With HSE, we obtain for a Hf-site vacancy in monoclinic hafnium(IV) oxide in P21/c (charge -1, spin 1/2, about C1 symmetry, nucleus: Hf with 7 O at 2.02 to 2.26 Å, 3.1 Å from the atom with the most spin) (remark: the state is in doubt; the isotropic part lacks core polarization) an isotropic hyperfine coupling constant of ¹⁷⁷Hf of -5.22 MHz and a ¹⁷⁷Hf anisotropic hyperfine parameter b (A∥ = a + 2b) of 0.54 MHz.